DFT results

| compound | symmetry | system | functional | result |
|---|---|---|---|---|
| ZnAgNi$_2$ | P4/mmm | pressurized to 6 GPa | HSE | lowest zone-centre optic mode frequency (negative when imaginary) 142.2 cm^-1 |
| Hg$_2$Mg$_3$Se$_5$ | R3m | lattice parameters set to Cd$_3$Hg$_2$Se$_5$ values | r²SCAN | lowest zone-centre optic mode frequency (negative when imaginary) 19.69 cm^-1 |
| CuSr | Cmcm | - | GGA-PBEsol | lowest zone-centre optic mode frequency (negative when imaginary) 97.98 cm^-1; electron-phonon coupling strength λ 0.203; mean free path of electrons at 300 K 13.46 nm |
| Cu$_2$MgBa | R$\bar{3}$m | - | GGA-PBEsol | lowest zone-centre optic mode frequency (negative when imaginary) 63.06 cm^-1; phonon contribution to the basal-plane electrical resistivity at 300 K 17.73 micro-ohm cm; phonon-limited resistivity along the c axis at 300 K 41.42 micro-ohm cm; electron-phonon coupling strength λ 0.444; mean free path of electrons at 300 K 6.940 nm |
| AuBa | P6$_3$/mmc | - | SG4 | lowest zone-centre optic mode frequency (negative when imaginary) 48.65 cm^-1 |
| Mg$_4$Se$_3$O | P$\bar{4}$3m | lattice parameters set to Mg$_4$Te$_3$O values | r²SCAN | lowest zone-centre optic mode frequency (negative when imaginary) 101.4 cm^-1 |
| InGeS3 | C2/m | -3% biaxial strain in the (001) plane, other dimensions held | rVV10 | lowest zone-centre optic mode frequency (negative when imaginary) 25.49 cm^-1 |
| WLuSr$_2$O$_6$ | C2/m | [100], [010] shear strain component = +6.75% | r²SCAN | lowest zone-centre optic mode frequency (negative when imaginary) 65.34 cm^-1 |